First-principles data

compound, symmetry, functional, result
MoAg, #166, MACE-MPA-0 (machine-learned potential), lowest optical phonon at the zone centre (negative if imaginary) 72.31 cm⁻¹
NaAlGeSe₄, #82, GGA-PBEsol, lowest optical phonon at the zone centre (negative if imaginary) 55.16 cm⁻¹; mean electronic relative permittivity 6.101; long-wavelength refractive index (mean over directions) 2.470